| Formula | System | Functional | Remark | Result |
|---|---|---|---|---|
| H2S on GaN(0001) terminated by a 3:1 mix of NH2 and NH3 on the top Ga atoms | coverage 0.95 per nm², intact | r²SCAN+rVV10 | the slab has an unscreened polarization field | shortest hydrogen bond (S-H···N, from the adsorbate's H to the acceptor) 2.27 Å; largest change in S-H bond length on adsorption 0.014 Å |
| COS adsorbed on amorphous SiO2 with 4.1 OH per nm² | coverage 0.69 per nm², intact | r²SCAN+rVV10 | one small patch, and a learned potential made the glass; the surface is metastable, as it has a lower form | shortest hydrogen bond (O-H···O, from the surface's H to the acceptor) 1.90 Å; largest change in S-C bond length on adsorption -0.011 Å; largest change in C-O bond length on adsorption 0.010 Å |
| MeSO3H adsorbed on hydroxylated α-Al2O3(0001), with 15.3 bridging OH per nm² | coverage 0.73 per nm², intact | r²SCAN+rVV10 | at best metastable, as a reacted form is lower in r2SCAN+rVV10 | shortest hydrogen bond (O-H···O, from the surface's H to the acceptor) 2.20 Å; largest change in S-O bond length on adsorption 0.014 Å |
| OH adsorbed on β-Si3N4(0001) with 6.0 OH and 6.0 NH per nm² | coverage 0.67 per nm², intact | r²SCAN+rVV10 | a self-trapped state could be lower; the gap nearly closes, so it's sensitive to the cell and method; the surface is metastable, as it has a lower form; at best metastable, as a reacted form is lower in r2SCAN+rVV10 | shortest hydrogen bond (O-H···O, from the surface's H to the acceptor) 1.48 Å; largest change in O-H bond length on adsorption -0.011 Å |
| RuO4 adsorbed on a-Si2N2O (1.7 NH2 nm⁻², 3.4 OH nm⁻², 3.4 NH nm⁻²) | coverage 0.85 per nm², intact | r²SCAN+rVV10 | the gap nearly closes, so it's sensitive to the cell and method; one small patch, and a learned potential made the glass; the surface is metastable, as it has a lower form; at best metastable, as a reacted form is lower in r2SCAN+rVV10 | shortest hydrogen bond (N-H···O, from the surface's H to the acceptor) 2.22 Å; largest change in Ru-O bond length on adsorption 0.006 Å |
| acetic acid adsorbed on Si(100)-(2×1), with one OH and one H on each dimer, and every OH on the same side of the row | coverage 0.85 per nm², intact | r²SCAN+rVV10 | at best metastable, as a reacted form is lower in r2SCAN+rVV10 | shortest hydrogen bond (O-H···O, from the adsorbate's H to the acceptor) 1.65 Å; largest change in C-O bond length on adsorption -0.038 Å; largest change in O-H bond length on adsorption 0.030 Å; largest change in C-H bond length on adsorption -0.004 Å |
| MeSO3H adsorbed on TiN(111), with a full layer of O in the places of the next N, and H on one O in three | coverage 1.08 per nm², intact | r²SCAN+rVV10 | an idealized termination; at best metastable, as a reacted form is lower in r2SCAN+rVV10 | shortest hydrogen bond (O-H···O, from the adsorbate's H to the acceptor) 1.47 Å; largest change in O-H bond length on adsorption 0.072 Å; largest change in S-O bond length on adsorption -0.046 Å |
| SiMe3F adsorbed on hydroxylated anatase TiO2(001), with 4.7 terminal OH per nm² | coverage 0.78 per nm², intact | r²SCAN+rVV10 | the real surface's reconstruction is left out | shortest hydrogen bond (O-H···F, from the surface's H to the acceptor) 1.81 Å; largest change in Si-F bond length on adsorption 0.026 Å |
| N2H4 on hydroxyl-covered rutile SnO2 (110) with μ1-OH and bridging OH densities of 4.7 and 4.7 nm⁻², respectively | coverage 0.78 per nm², intact | r²SCAN+rVV10 | - | shortest hydrogen bond (O-H···N, from the surface's H to the acceptor) 1.66 Å; largest change in N-N bond length on adsorption 0.008 Å; largest change in N-H bond length on adsorption 0.006 Å |
| acetylacetone (enol) adsorbed on hydroxylated wurtzite ZnO(10-10), with 3.0 terminal OH, 3.0 bridging OH and 3.0 H2O per nm² | coverage 0.75 per nm², intact | r²SCAN+rVV10 | at best metastable, as a reacted form is lower in r2SCAN+rVV10 | shortest hydrogen bond (O-H···O, from the surface's H to the acceptor) 1.92 Å; largest change in O-H bond length on adsorption -0.013 Å |
| acetic acid adsorbed on AlN(0001), with NH2 on three in four of the top Al atoms and NH3 on the rest | coverage 1.00 per nm², intact | r²SCAN+rVV10 | the slab has an unscreened polarization field; at best metastable, as a reacted form is lower in r2SCAN+rVV10 | shortest hydrogen bond (O-H···N, from the adsorbate's H to the acceptor) 1.69 Å; largest change in O-H bond length on adsorption 0.057 Å; largest change in C-O bond length on adsorption -0.030 Å; largest change in C-H bond length on adsorption 0.005 Å |
| H2S on pristine cubic (bixbyite) Y2O3(111) | coverage 0.52 per nm², intact | r²SCAN+rVV10 | at best metastable, as a reacted form is lower in r2SCAN+rVV10 | shortest hydrogen bond (S-H···O, from the adsorbate's H to the acceptor) 2.02 Å; largest change in S-H bond length on adsorption 0.021 Å |